First-principles data

Ta₄RhIr₃ (space group Pmmm, No. 47) | DFT-r2SCAN | states at Fermi level with spin-orbit coupling: 0.72 per eV per atom | cohesive energy with spin-orbit coupling: 7.43 eV/atom
Ba₂LaAg₅O₆ (space group C2/m, No. 12) | DFT-r2SCAN | distance to the next valence band: 0.13 eV
Mn₅AuS₈ (space group F4̄3m, No. 216) | DFT-r2SCAN | mean Bader basin volume (Mn): 10.7 Å³ | mean Bader basin volume (Au): 23.6 Å³ | mean Bader basin volume (S): 23.1 Å³
YHfRu₂ (space group P4/mmm, No. 123) | DFT-r2SCAN | mean Bader charge (Y): 1.51 e | mean Bader charge (Hf): 1.56 e | mean Bader charge (Ru): -1.53 e